Formula, Symmetry, Case, Functional, Remark, Result
wurtzite-type Al0.67Sc0.33N(0001) capacitor with Ti-terminated TiN(111) electrodes at zero bias, -, "8 cation planes thick, ordered alloy with zigzag chains of the rarer cation, rock-salt TiN strained to fit the film, abrupt single-domain model, with Hf in place of all the outermost cations at its top interface, polarized toward the top interface, planes counted from the interface that the polarization points away from", r2SCAN+rVV10, not checked against measurements; the electrode is strained by up to 5.6%, "layer-projected DOS at the Fermi energy, cation layer 7 0.015 per eV per cation; layer-projected DOS at the Fermi energy, cation layer 8 0.28 per eV per cation"
zinc-blende GaP, F-43m, "vacancy of P next to interstitial H, charge +1, spin 1/2, about Cs symmetry, nucleus: Ga with 3 P at 2.31 to 2.32 Å, 4.03 Å from the atom with the most spin, mean of 2 alike", HSE06, this charge is never the stable one; the isotropic part lacks core polarization, isotropic hf interaction constant a of ⁶⁹Ga 52.1 MHz; dipolar hyperfine coupling T(⁶⁹Ga) (A∥ = A_iso + 2T) 15.0 MHz
AlEt3 adsorbed on bare β-Si3N4(0001), -, associative (non-dissociative) adsorption at 0.67 nm⁻², rev-vdW-DF2//r2SCAN+rVV10, "not checked against measurements; counts from the monomer, though the vapour can be largely dimers; the surface is metastable, as it has a lower form; at best metastable, as a reacted form is lower in r2SCAN+rVV10", "adsorption energy, negative when adsorption is favourable -3.87 eV"
rutile tin dioxide, "P4_2/mnm, No. 136", "Pt-on-Sn substitution (PtSn), charge +1, spin 1/2, about D2h symmetry, nucleus: Sn with 6 O at 2.06 to 2.07 Å, 4.77 Å from the atom with the most spin, mean of 4 alike", HSE06, the isotropic part lacks core polarization, isotropic ¹¹⁹Sn hyperfine coupling constant A_iso 2.31 MHz; anisotropic ¹¹⁹Sn hyperfine coupling constant b (A∥ = a + 2b) -0.31 MHz
reaction Ru(chd)(cymene)* → Ru(chd)(cyclo[C(CH(CH2)(CH3))CHCHC(CH3)CHCH])* + H* on ruthenium(10-15) covered beforehand with 5.9 NH per nm², -, "1.69 nm² cell, chd: 1,3-cyclohexadiene, cymene: p-cymene", harmonic transition-state theory on optB88-vdW//rev-vdW-DF2, "the same calculation in rev-vdW-DF2 missed its lab check on clean surfaces' barriers; the layer rearranges into a higher form than its reference, and a lower one may exist; an adsorbate's ring lies on the surface, and has nearly left its metal; an adsorbed state may be short-lived; the search may have missed a lower arrangement of the layer; a lower path, on which other bonds change too, may exist; may be too fast, as any rise to the separated fragments isn't counted", log10 of the rate constant of the forward reaction in s⁻¹ at 200 °C 2.3; log10 of the rate constant of the forward reaction in s⁻¹ at 300 °C 4.1; log10 of the rate constant of the forward reaction in s⁻¹ at 400 °C 5.3
a free-standing (101) film of 6 cation layers cut from tetragonal (P42/nmc) ZrO2, -, "indexed on a 3.6 × 3.6 × 5.2 Å cell, with 2 H2O taken up on each face, doped with 1 Ti for Zr per 45 Å² cell, dopants in the second cation layer", PBEsol on r2SCAN+rVV10 geometries, not checked against measurements; sensitive to the arrangement of H, doping-induced change in the vacuum level difference (dopant-side surface minus opposite surface) 0.17 eV
sapphire (alumina), -, "La–O defect pair (La_Al–O_i), charge +1, spin 1/2, about C1 symmetry, nucleus: La with 11 O at 2.12 to 3.04 Å, part of the defect, 2.56 Å from the atom with the most spin", HSE06, -, Voronoi spin population of the atom -0.004 electrons; integrated p spin density inside the atomic PAW sphere -0.001 electrons; d-orbital spin population in the atom's PAW sphere -0.004 electrons
amorphous ternary oxide containing indium and gallium in a mole ratio of 1 to 5, -, "O atom (bonded to 1 In and 2 Ga; to 2 Ga without the defect; 3.52 Å from the defect) at an O vacancy (charge 0; the missing O was bonded to 1 In and 2 Ga; nearest metals Ga at 1.4 Å, In at 2.0 Å, Ga at 2.7 Å, Ga at 2.9 Å and Ga at 3.3 Å)", HSE06 on r2SCAN geometries, such values missed their lab check; a learned potential made the glass, ¹⁷O quadrupole coupling constant (C_Q) 5.50 MHz
clean C54-TiSi2(001), -, "C atom (bonded to 2 H, N and C; one of 4 alike) of intact adsorbed Hf(NEtMe)4, coverage 0.64 × 10¹⁴ cm⁻²", PBEsol ΔSCF on r2SCAN+rVV10 geometries, "its lab check passed, but had no case like this; the thin slab distorts; the surface is metastable, as it has a lower form; the hole is probably overscreened in this small cell; a charge-transfer final state, so the main line may lie higher", "C 1s binding energy (referenced to the Fermi level, calibrated to one measured line) 286.62 eV"
amorphous InGaZnO4 with 6.9 OH per nm², -, "band of the antisymmetric W-F stretch of F bonded to W (mixed with the W-O stretch of OH bonded to Ga and W; the lower in wavenumber of 2 such; one mode per cell) at the reacting site after the step O-WF5* + H2O → O-WF4(OH)* + HF (earlier: WF6 binds at O-H and loses F as HF), 1.2 nm² cell", PBEsol, "not checked against measurements; one small patch, and a learned potential made the glass; the product may have lower forms", IR intensity per cell with the field normal to the surface 2.0 km/mol
4H-silicon carbide, -, "vanadium-on-Si substitution, 4H polytype, charge 0, spin 1/2, on the quasi-cubic site of Si, about Cs symmetry, nucleus: Si with 4 C at 1.88 to 1.90 Å, 3.13 Å from the atom with the most spin", r2SCAN on HSE06 geometries, the isotropic part lacks core polarization, ²⁹Si isotropic hyperfine coupling constant -0.81 MHz; anisotropic ²⁹Si hyperfine constant b (A∥ = a + 2b) -0.39 MHz
aluminum nitride (AlN), -, "C-on-Al substitution (CAl), N↑ − N↓ equivalent to 0 μB at q = +1 and 1 μB at q = 0", r2SCAN, "one vibration describes it poorly; the carrier changes its orbital on the way; from an extrapolated curve; such barriers missed their lab check, and real ones can be far lower", "classical electron-capture energy barrier from the crossing of the configuration-coordinate curves, initial charge +1 0.10 eV; electron capture barrier from Marcus theory (initial charge state +1) 0.00 eV; classical barrier to hole trapping by the defect in charge state 0, from configuration-coordinate curves 1.53 eV; Marcus barrier height for hole trapping at the defect with charge 0 0.25 eV"
TiC, Fm-3m, "Ga migration by the vacancy mechanism, on C's site, paired with a vacancy of C", PBEsol on r2SCAN geometries, not checked against measurements; activation energies built on it missed their lab check, "barrier to long-range 3D migration 2.67 eV; highest saddle-point energy for solute jumps, relative to the most stable solute–vacancy pair 1.72 eV"
otherwise hydrogen-covered silicon (001)-(2×1) surface, -, "reaction SiH2I2(g) → SiH2I* + I* (dissociative adsorption) at neighbouring atoms of two dimers in one row (bare Si and bare Si), in-plane supercell area 2.36 nm²", transition-state theory on RPBE//r2SCAN+rVV10, r2SCAN+rVV10 missed its lab check on barriers; a barrierless path may exist, "log rate (base 10, s⁻¹ per free site) with the gas at 1 Torr as the initial state, at 400 °C -1.7; log rate (base 10, s⁻¹ per free site) with the gas at 1 Torr as the initial state, at 600 °C -1.1; log rate (base 10, s⁻¹ per free site) with the gas at 1 Torr as the initial state, at 800 °C -0.7; log rate (base 10, s⁻¹ per free site) with the gas at 1 Torr as the initial state, at 1000 °C -0.4"
bare RuAl(110), -, "surface Ru atom (bonded to 6 Al and 4 Ru, and to 2 C of the adsorbate; 0.1 Å above the adsorbate-free surface's top heavy atom; one of 2 alike) beside intact adsorbed Pt(MeCp)Me3, coverage 1.00 per nm²", RPBE ΔSCF on r2SCAN+rVV10 geometries, "its lab check passed, but had no case like this; partly dissociated, with a bond stretched by over 18%; at best metastable, as a reacted form is lower", Ru 3d5/2 BE shift from the substrate signal 0.19 eV
"H2S-covered zinc-blende ZnS(110) (one molecule per topmost Zn, degree of dissociation into SH and H equal to 1/3)", -, "band of the rock of SH2 bonded to Zn (mixed with the wag of SH2 bonded to Zn; the lower in wavenumber of 2 such; 2 modes per cell) at the reacting site before the step S-H* + HfCl4 → S-HfCl3* + HCl, 1.2 nm² per periodic cell", PBEsol, "not checked against measurements; rough, from few k-points", IR band intensity per simulation cell (sum over both field directions parallel to the surface) 41 km/mol
diffusion of the pair of substitutional Mg and a vacancy on Si sites along the (112)[1-10] symmetric tilt grain boundary in C11b WSi2, -, -, r2SCAN, not checked against measurements, "activation energy for migration along [1-10] 2.42 eV; activation energy for migration along [11-1] 3.39 eV; migration barrier along the easiest direction, referenced to bulk 1.57 eV; migration barrier in the easiest direction minus the bulk's, plus the segregation energy -0.50 eV"
Si/Ti-terminated (0001) face of Ti5Si3 with one niobium atom substituted at a top-layer silicon site, -, -, RPBE on rescaled rev-vdW-DF2 geometries, the same calculation in rev-vdW-DF2 missed its lab check on pure metals, Nb-for-Si substitution energy vs. solid niobium and silicon 2.73 eV; energy of segregation from the corresponding site 5.1 Å deep to this site (negative if favorable) -0.55 eV
the aqueous cleavage of the B-O bond of B(OH)2-OSi(OH)3 (a cluster model of borosilicate glass) by F⁻, -, "4 further explicit waters, etchant at 1 mol/L, associative path", r2SCAN-D4/SMD//B3LYP-D4, this method missed its lab check, ΔG‡ at 25 °C (maximum rise in G from the reactants or any prior minimum) 58.7 kJ/mol; log10 of the Eyring rate constant per bond (s⁻¹) at 25 °C and 1 M etchant 2.5
near-interfacial V_O defect (neighbor substitution: 2 Hf → 2 La) in the all-amorphous HfO2/SiO2 heterostructure, -, at a depth of 1.2 Å in amorphous HfO2 from interface 1, HSE06, one site in one model, "total spin moment in charge state -1 1 Bohr magnetons; Hirshfeld spin population of the most spin-polarized atom, La, charge state -1 0.33 Bohr magnetons"
amorphous In-Zn oxide (In:Zn = 1:2), -, "O atom (bonded to 2 In and 2 Zn; 3.45 Å from the defect) at an O vacancy holding two H (charge +2; as one H on metal and a hydroxyl; the missing O was bonded to 1 In and 3 Zn; nearest metals Zn at 1.7 Å, In at 1.9 Å, Zn at 2.2 Å, Zn at 2.7 Å and In at 3.3 Å)", r2SCAN, "not checked against measurements; a learned potential made the glass; without the cell's charged background, about 0.2 eV higher per unit of positive charge; with the core hole its sign may differ", "initial-state O 1s binding energy relative to the average for oxygen in the defect-free film 0.44 eV; O 1s BE shift (initial state only, same atom, defective minus pristine) 0.07 eV"
polar orthorhombic (Pca21) ZrO2 with La on 6.25% of the cation sites and compensating vacancies on 1.56% of the O sites, -, "clamped to the polar phase's (001) plane at -1% biaxial strain, in its own lowest orientation, one quasi-random Zr30La2O63 cell", r2SCAN+rVV10, -, "V per cation 34.11 Å3; σin-plane, mean (+ tensile, − compressive) -4.2 GPa"
"second transition state in the aqueous cleavage of the Sn-O bond of Sn(OH)3-OGa(OH)2(H2O) (a cluster model of an oxide of In, Ga, Zn or Sn, such as IGZO or ITO) by HF", -, "3 further explicit waters, etchant at 1 mol/L, a path on which the metal first binds the new group; at this point: Sn-O breaks and H transfer", B3LYP-D4/C-PCM, -, tin–oxygen separation along the bond to the leaving group 3.400 Å; magnitude of the unstable-mode frequency 48 1/cm
"MFM capacitor at V = 0 (film: Pca21 Hf0.5Zr0.5O2 (001), both electrodes: W (110))", -, "8 cation planes thick, ordered alloy, bcc W strained to fit the film, abrupt single-domain model, polarization counted from cubic fluorite, with Mo in place of all the outermost cations and 1 O added for each outermost cation at its top interface, polarized away from the top interface", LDA on r2SCAN+rVV10 geometries, not checked against measurements; sensitive to spin, out-of-plane internal field E_int in the film (positive if parallel to the polarization) -1.0 MV/cm
iridium monosilicide (IrSi), "Pnma, No. 62", "Al solute, chemical potentials bounded by the elemental phases or spontaneous vacancy formation, competing compounds not considered", PBEsol on r2SCAN geometries, the same calculation in r2SCAN missed its lab check, "equilibrium activation energy Q for diffusion via Si vacancies in the Ir-rich limit, measured from its lowest-energy site 3.24 eV; equilibrium activation energy Q for diffusion via Si vacancies in the Si-rich limit, measured from its lowest-energy site 5.95 eV"
"In-Ga-Zn oxide (amorphous, 3:2:1 metal atomic ratio)", -, "O atom (of a hydroxyl; neighbours Ga at 1.96 Å (which has 5 O), Ga at 1.98 Å (3 O), In at 2.42 Å (5 O); H at 1.019 Å; 1.02 Å from the defect) at interstitial H (charge -1; as a hydroxyl; nearest metals Ga at 2.3 Å, In at 2.5 Å, Ga at 2.5 Å, In at 2.6 Å and In at 2.9 Å)", LAK ΔSCF on r2SCAN geometries, "a learned potential made the glass; metals trap two of the electrons, and in HSE06 such forms are almost never as stable as charge +1; includes a lasting rearrangement of the glass; without the cell's charged background, about 0.2 eV higher per unit of positive charge", "O 1s chemical shift in binding energy, referenced to the average of all O sites in the defect-free film 1.41 eV"
a shorted capacitor of polar (Pca21) Hf0.5Zr0.5O2 (001) between N-ended TiN(111) electrodes, -, "8 cation planes thick, ordered alloy, rock-salt TiN strained to fit the film, abrupt single-domain model, polarization counted from cubic fluorite, with 1/2 O removed for each outermost cation at its top interface, polarized toward the top interface", r2SCAN+rVV10, the same calculation in HSE06 missed its lab check; an electrode reconstructed, Schottky barrier for electrons ΦBn (P away from the contact) 2.51 eV; electron barrier height for polarization directed toward the interface 2.67 eV; hole barrier Φh at the interface with negative bound polarization charge 2.13 eV; depth of the valence-band maximum below the electrode Fermi level (P toward the interface) 1.96 eV
"Rh(CH2CHCH2)(CO) adsorbed on a MnP-type RhSi(011) slab (axes b < a < c), Si-terminated and precovered with 6.3 Cl per nm²", -, slab cell with a surface area of 1.58 nm², optB88-vdW//rev-vdW-DF2, the same calculation in rev-vdW-DF2 missed its lab check on clean surfaces; it binds differently on the clean surface, "E_ads − E_ads(clean surface), positive if weaker 0.44 eV"
gas-phase dissociation As(NMe2)2⁺ → As(NMe2) + NMe2⁺ (rearranged), -, -, ωB97M-V//ωB97X-D3(BJ), not checked against measurements; a ground state's spin is unsure, E_diss at 0 K 2.25 eV
aqueous cleavage of the Ge-H bond of GeH2(GeH3)-H (a cluster model of germanium) by acid hydrolysis with H3O⁺, -, "direct mechanism with no adduct intermediate, 3 additional explicit waters, etchant concentration 1 mol/L", PBE0-D3(BJ)/SMD//B3LYP-D4, this method missed its lab check, "Gibbs free energy of the reactant complex relative to the separated reactants at 25 °C 27.1 kJ/mol; ΔGTS relative to the free reactants at 25 °C (Ge–O formed, Ge–H broken, 2 H transferred) 140.2 kJ/mol; Gibbs free energy of the product complex relative to the separated reactants at 25 °C 33.4 kJ/mol"
Ge(110) with a monolayer of H (one on each outermost Ge atom), -, "etch step (*Ge)(*GeH)2GeF + HF(g) + H2O(g) → (*GeH)2GeF2 + *GeH + H2O(g) (HF breaking the Ge-Ge back bond, with H2O as the proton's relay), A_cell = 1.36 nm²", HSE06-D3(BJ)//r2SCAN+rVV10 with a ωB97M-V cluster correction, r2SCAN+rVV10 missed its lab check on barriers; a higher saddle may lie on the way; a lower path may exist, E_act (adsorbed reactants → TS) 1.95 eV; transition-state energy relative to the separated reactants 1.11 eV; energy barrier for the back reaction from the adsorbed product complex 1.19 eV
an N dangling bond (backed by two Si) with added H near the interface of Si3N4 on Si(001), -, 3.3 Å into the amorphous Si3N4 from interface 2, HSE06, one site in one model; shallow levels aren't counted; a lower structure may be missing, stable charge state throughout the Si band gap 0.00 e